With r²SCAN on r²SCAN+rVV10 geometries, we obtain for a surface N atom (bonded to 2 H and Si, and to Ti of the adsorbate; donating an H bond to Cl, donating an H bond to N; level with the adsorbate-free surface's top heavy atom) beside the adsorbed product of the step Hf-N-H* + TiCl4 → Hf-N-TiCl3* + HCl (earlier: HfCl4 binds at N-H and loses Cl as HCl, then NH3 replaces the grafted group's Cl with NH2, releasing HCl (three times)) on β-Si3N4(0001) with 6.0 NH2 and 6.0 NH per nm² (coverage 0.67 per nm²) (remark: the product may have lower forms) a Bader atomic charge q(N) in the electronic ground state of -1.68 e and a QTAIM charge of N in the presence of the core hole, including the hole's charge of -1.49 e. Calculations on an O atom (bonded to 2 Ga and 1 Zn at 1.85 to 1.92 Å) in amorphous In-Ga-Zn oxide (In:Ga:Zn = 1:4:1) (defect-free, quenched sample 4) with r2SCAN (remark: such values missed their lab check; a learned potential made the glass) yield an oxygen-17 quadrupolar coupling C_Q of 4.92 MHz and an electric-field-gradient (EFG) asymmetry η of 0.30. With rev-vdW-DF2//r²SCAN+rVV10, we obtain for tetragonal SrTiO3(001) with SrO termination, initially bare, after uptake of 5.0 HF/nm² (1.21 nm² supercell) (remark: a rebuilt layer, which a real surface needn't reach) a shift of the vacuum level from the unmodified surface, relative to the potential deep in the slab of 2.44 eV. With HSE06, we obtain for Nb on Si's site in zinc-blende SiGe (F-43m) (an ordered alloy, charge 0, spin 1/2, about D2d symmetry, nucleus: Si with 4 Ge at 2.39 to 2.40 Å, 7.85 Å from the atom with the most spin, mean of 8 alike) (remark: the isotropic part lacks core polarization) a ²⁹Si principal hyperfine coupling constant (smallest in magnitude) of -0.56 MHz, a ²⁹Si hyperfine parameter A2 (principal values ordered by magnitude) of -0.79 MHz and a ²⁹Si HF tensor principal value Aii (largest in magnitude) of -0.85 MHz. Calculations on the band of the rock of CH3 bonded to N (mixed with the antisymmetric N-C stretch of CH3 bonded to N; the 3rd highest in wavenumber of 3 such; 2 modes per cell) at the reacting site before the step NMe2* + H* → HNMe2 (earlier: HNMe2 dissociates at a bond to H) on bare Ru(0001) (1.0 nm² cell) with rev-vdW-DF2 (remark: such values missed their lab check in r2SCAN+rVV10) yield an intensity-weighted band centre (harmonic) of 1021 cm⁻¹. Calculations on C-substituted GaP (F-43m, 3.12% C occupancy on the P site, 7.7×10²⁰ cm⁻³) (periodic charge-neutral doping, pristine r2SCAN lattice constants, SOC not included) with r2SCAN (remark: the same calculation in HSE06 missed its lab check) yield a computed ΔEg (undoped host, same hole density, jellium background) of 0.024 eV, a hole optical effective mass (undoped host, same hole concentration, jellium background) of 0.458 m0 and an unscreened plasma energy of the pristine host with as many holes and a uniform compensating background charge of 1.52 eV. With r2SCAN, we obtain for a complex of a substitutional O impurity at the N site and a substitutional B impurity at the Ga site (ON–BGa) in hexagonal gallium nitride (charge +1, Cs symmetry, local vibrational mode: the highest of 10) a fractional contribution of the defect's boron atom to the kinetic energy of the mode of 0.68, a kinetic energy distribution (KED) fraction for the more strongly contributing of 2 N atoms located 1.53 Å from the defect B of 0.13, a proportion of the vibrational mode's kinetic energy carried by an N neighbour 1.53 Å away from the B of the defect (lesser share of 2 such neighbours) of 0.12, a mode kinetic energy fraction on N at 1.54 Å from the defect's B of 0.02 and an inclination to the c axis of the motion of the boron atom in the defect of 89 deg. With HSE06 on r²SCAN+rVV10 geometries, we obtain for wurtzite AlN:Ca (6.25% of cation sites) with compensating N vacancies (2.08% of N sites) (unstressed, one Al45Ca3N47 SQS, uniform polarity inversion across the flat-layer hexagonal state) a computed E_gap (at the transition state) of 2.19 eV. Calculations on the HF + AlCl2(NH2)(H2O) reaction yielding NH3 + AlFCl2(H2O) in water (1 molar in pure water, molecules treated as undissociated, explicit solvent omitted) with r²SCAN-D4/SMD//B3LYP-D4 (remark: checked against only a few measurements; the continuum hydrates HF too weakly) yield a change in Gibbs energy on reaction at 25 °C of -18.9 kJ/mol. With DD-r²SCAN, we obtain for a substitutional B impurity at the Be site (BBe) in wurtzite beryllium oxide (μ_tot(q = 0) = 1 μB, μ_tot(q = -1) = 0 μB) (remark: one charge is never the lowest (negative U); such values missed their lab check) a vertical emission energy for recombination of a conduction band electron with the defect in charge state 0 of 0.97 eV, an E_abs for electron photoemission to the conduction band from q = -1 (vertical) of 6.29 eV, a vertical PL energy, valence band hole captured by the defect at q = -1 of 5.42 eV and a Franck-Condon photoionization energy for hole release from charge 0 of 10.74 eV. With r2SCAN, we obtain for W diffusion via vacancies in titanium monosilicide (TiSi) (Pnma, no. 62) (Ti-site substitution plus Ti vacancy, b < c < a cell convention) (remark: not checked against measurements) a vacancy–solute binding energy, positive for attraction of 0.29 eV. With r²SCAN-D4//ωB97X-D3(BJ), we obtain for the gas-phase abstraction Al(CH3)2Cl + NH2 → Al(CH2)(CH3)Cl + NH3 (remark: the same calculation in ωB97M-V missed its lab check on activation energies; the saddle lies below the separated products) a H(TS) − H(separated reactants) at 298 K on the doublet (S = 1/2) surface of -59.4 kJ/mol. Calculations on interstitial H in amorphous In-Si-Zn oxide (In:Si:Zn = 3:1:2) (mean over sites) with HSE06 (relaxed in HSE06) + transition-state theory with r²SCAN prefactors (remark: a learned potential made the glass; not checked against measurements; in r2SCAN it would probably ionise first at some sites) yield a log10(rate/s⁻¹) at T = 100 °C, metal-bound H hopping to another metal by the lowest-barrier path, charge -1 of 1.8, a log10(rate/s⁻¹) at T = 250 °C, metal-bound H hopping to another metal by the lowest-barrier path, charge -1 of 5.0 and a log10(rate/s⁻¹) at T = 400 °C, metal-bound H hopping to another metal by the lowest-barrier path, charge -1 of 6.8. Calculations on a wurtzite-type Al0.67Sc0.33N(0001) capacitor with Ti-terminated TiN(111) electrodes at zero bias (8 cation monolayers, minority cation in zigzag chains, rock-salt TiN adapted to the film's in-plane lattice, sharp single-domain model, top contact with its interfacial metal plane replaced by Mo, polarization pointing from the top interface toward the bottom) with PBEsol with a finer k-mesh on r²SCAN+rVV10 geometries (remark: the same calculation in HSE06 missed its lab check; the electrode is strained by up to 5.6%; an electrode reconstructed) yield an electron injection barrier at the electrode from which the polarization points away of 0.67 eV, a Schottky barrier for electrons ΦBn (P toward the contact) of 1.42 eV, a φBp at the interface where P points from the electrode into the film of 2.21 eV and a depth of the valence-band maximum below the electrode Fermi level (P toward the interface) of 1.46 eV. Calculations on the vapor-phase conversion of Co(CH2CHCH2)(CO)3 to Co(N(CH3)2)(CO)3 by protonolysis with HN(CH3)2 (byproduct CH3CHCH2) with ωB97M-V//ωB97X-D3(BJ) (remark: this method missed its lab check on activation energies) yield an activation enthalpy at 298 K relative to the separated reactants on the singlet surface of 103.5 kJ/mol. Calculations on Ti replacing Cu at the coincident-site interface formed by Al-terminated θ-CuAl2(001) and O-terminated α-quartz SiO2(0001) (substitution at the most open Cu site, coverage one solute per 1.08 nm², 3 and 5 surface cells matched, relative rotation 15°, SiO2 strained 3.5% and -0.4%) with r2SCAN (remark: not checked against measurements; an idealized interface, with no sites tried inside the SiO2; the partner has distorted) yield an energy change on moving the solute from a substitutional site in bulk CuAl2 to the segregation site of -1.06 eV.